Calculated properties

## NaHg2GaTe4 in I-42m
HLE17 results
theoretical minimum direct band gap: 0.546 eV